With PET-OMAD-S (machine-learned potential), we obtain for the (100) surface of SnCuO2 (P4/nmm) (5.7 Å film) a specific surface energy of 0.57 J m⁻².

Calculations on ordered Mg₀.₂Zn₀.₈Te (R3m) with PET-OMAD-S (machine-learned potential) yield a bulk modulus B of 45 GPa.

Calculations on the (100) surface of ordered Sc₀.₆In₀.₄N (C2/m) (18.4 Å film) with SevenNet-l3i5 (machine-learned potential) yield a specific surface energy of 1.54 J m⁻².

With HSE06 hybrid DFT, we obtain for the point defect Pb_In (site 2 of 2) in ordered In₀.₄Ga₀.₂Al₀.₄As (Cm) (1 in 6) (remark: doubtful) a net magnetic moment of the simulation cell (spin only) of 0.500 Bohr magnetons and a largest atomic spin magnetic moment of 0.053 Bohr magnetons.

Calculations on the point defect Ta_Nb (site 2 of 2) in NbSiC₂ (P6₃mc) (8.33% Ta) with GGA-PBEsol yield a unit cell dimension a of 3.195 Å, a unit-cell parameter c of 22.02 Å, a mean dopant-site bond length (CN = 4) of 2.074 Å and a change in cell volume per atom of 0.019 %.

With r²SCAN+rVV10, we obtain for the (10-10) surface of Ni₆AuCu₂Sn₃ (P-3m1) (3.6 Å film) a work function φ of 4.50 eV.

With GGA-PBEsol, we obtain for ScAlIn₂O₆ (R3) a mean atomic volume of 11.3 Å³/atom.

Calculations on a sheet of Pt2SSe3 (P2/m) (2 layers) with r²SCAN+D3(BJ) yield a cleavage energy of 0.44 J m⁻².

Calculations on the (001) surface of WGe₂ (tungsten digermanide) (I4/mmm) (4.1 Å film) with GGA-PBEsol yield a ⟨dNN⟩ of 2.644 Å, a separation of the film's two opposite outermost atomic planes of 2.626 Å and a minimum nearest-neighbour distance of 2.626 Å.

Calculations on TiWO₅ (Pmn2₁) with DFT-LDA (remark: doubtful: it includes the strain energy of another functional's geometry) yield an E_form of -2.75 eV per atom.

With PBE+D3(BJ), we obtain for a sheet of Cu2STe (P4mm) (2 layers) a computed band gap of 0.00 eV.

Calculations on the point defect Bi_Sn in ordered Sn₀.₂₅Ge₀.₇₅ (P-6m2) (12.5% Bi) with PBEsol+D3(BJ) yield a computed ε(lowest unoccupied) − ε(highest occupied) of 0.000 eV.

With PET-OMAD-S (machine-learned potential), we obtain for a neutral S vacancy in TaWSSe3 (P3m1) (24-atom cell, from the pure elements) (remark: doubtful: it includes the strain energy of another functional's geometry) an E_form of 3.31 eV.

Calculations on the (110) surface of rock salt lutetium monoselenide (3.9 Å film) with GGA-PBE yield an average DOS within approximately ±0.2 eV of the Fermi level of 0.981 states/eV per atom.

With GGA-PBEsol, we obtain for a neutral Zn-on-S antisite (site 4 of 6) in CdZn3S3Se (Cm) (32-atom cell, from the pure elements) an E_form of 4.26 eV.

With MACE-MPA-0 (machine-learned potential), we obtain for CrAsBr (P3m1) (remark: doubtful: it includes the strain energy of another functional's geometry) an E_form of -0.19 eV per atom.